Calculated properties

When a (110) surface slab of PtCs2Br6 (t ≈ 8 Å, outermost Br atoms replaced with I) is calculated with HSE06, the ionization potential is 6.3 eV. We ran revPBE+D3(BJ) on a sheet of BiSb5Se3Te6 (Cm) (2 layers) and found that its ionization potential is 4.7 eV.